{"formula": "SnPtS4", "case": "sheet, on the lattice of SnPtSe4", "xc": "DFT-PBEsol", "electron affinity [eV]": 5.0}
{"formula": "Bi₂Te₃ (bismuth(III) telluride)", "case": "atomically thin sheet", "xc": "DFT-PBEsol", "electron affinity [eV]": 4.3}
{"formula": "CdPb3O4", "case": "sheet, +1.6% biaxial strain in its plane", "xc": "DFT-PBEsol", "remark": "doubtful", "electron affinity [eV]": 2.5}
{"formula": "InSb₃Se₂Te₄", "case": "atomically thin sheet", "xc": "DFT (LDA)", "remark": "doubtful", "electron affinity [eV]": 4.8}
{"formula": "FeGaO₂Br₂", "case": "atomically thin sheet", "xc": "DFT-PBEsol", "remark": "doubtful", "electron affinity [eV]": 5.9}
{"formula": "ordered In₀.₅Ga₀.₅Se", "case": "atomically thin sheet, uniaxially strained by +2% along a shortest lattice vector", "xc": "DFT-PBEsol", "remark": "doubtful", "electron affinity [eV]": 4.5}
{"formula": "InTe", "case": "sheet, on the lattice of InSe", "xc": "PBE+D4", "electron affinity [eV]": 3.7}
{"formula": "ordered In₀.₅Ga₀.₅Se₀.₅Te₀.₅", "case": "atomically thin sheet, in-plane strain: +1.2%, biaxial", "xc": "DFT (LDA)", "remark": "doubtful", "electron affinity [eV]": 4.8}
{"formula": "TiVHfS₆", "case": "atomically thin sheet", "xc": "r2SCAN+rVV10", "electron affinity [eV]": 6.1}
{"formula": "GeSb₂Se₄", "case": "atomically thin sheet, uniaxial ΔL/L0 = +1% along the in-plane direction orthogonal to a shortest lattice vector", "xc": "DFT (LDA)", "remark": "doubtful", "electron affinity [eV]": 4.9}
{"formula": "AlOCl", "case": "sheet, on the lattice of FeOCl", "xc": "DFT-PBEsol", "electron affinity [eV]": 2.4}
{"formula": "WSTe", "case": "atomically thin sheet", "xc": "DFT-r2SCAN", "remark": "doubtful", "electron affinity [eV]": 3.1}
{"formula": "ZrSnS₄", "case": "atomically thin sheet", "xc": "DFT-HSE06", "electron affinity [eV]": 5.9}
{"formula": "MgAl₂H₈ (magnesium tetrahydroaluminate)", "case": "atomically thin sheet", "xc": "DFT (LDA)", "electron affinity [eV]": 3.4}
{"formula": "SnSb₂Te₄", "case": "atomically thin sheet", "xc": "DFT-r2SCAN", "electron affinity [eV]": 4.2}
{"formula": "ordered MoSe₀.₅Te₁.₅", "case": "atomically thin sheet, εyy = +1%, other strain components zero, y in-plane and ⊥ shortest lattice vector", "xc": "DFT-HSE06", "remark": "doubtful", "electron affinity [eV]": 3.5}
{"formula": "InGaSSe", "case": "sheet", "xc": "DFT-r2SCAN", "electron affinity [eV]": 4.5}
{"formula": "ZrTiSnSe₆", "case": "atomically thin sheet, in-plane strain: -1.2%, biaxial", "xc": "DFT-HSE06", "electron affinity [eV]": 5.2}
{"formula": "WS₂ (tungsten disulphide)", "case": "atomically thin sheet", "xc": "DFT-PBEsol", "electron affinity [eV]": 3.8}
{"formula": "MoSTe", "case": "atomically thin sheet", "xc": "DFT-HSE06", "remark": "doubtful", "electron affinity [eV]": 3.3}
{"formula": "GeSe (germanium monoselenide)", "case": "atomically thin sheet", "xc": "revTPSS", "electron affinity [eV]": 3.3}
{"formula": "ordered Ge₀.₅Sn₀.₅SSe", "case": "atomically thin sheet, uniaxially strained by +2.4% along a shortest lattice vector", "xc": "HSEsol", "electron affinity [eV]": 5.6}
{"formula": "WMoTe4", "case": "sheet", "xc": "DFT-PBE", "electron affinity [eV]": 3.7}
{"formula": "CdBr₂ (cadmium(II) bromide)", "case": "atomically thin sheet, in-plane strain: +0.75%, biaxial", "xc": "DFT-HSE06", "electron affinity [eV]": 3.9}